Computed values

Within r2SCAN meta-GGA, MgLu2GeO6 (space group R3, #146) (same cell size and shape as MgIn2GeO6) is found to have a lowest optical phonon at the zone centre (negative if imaginary) of 129.5 cm⁻¹, a mean electronic relative permittivity of 3.819, a long-wavelength refractive index (mean over directions) of 1.954 and a birefringence (extraordinary less ordinary index) of -0.029.
AlCu (space group P6/mmm, #191) (uniaxial strain ∥ [1-100]: -1.2%) was studied in EAM (force field), where its lowest optical phonon at the zone centre (negative if imaginary) equals 102.9 cm⁻¹.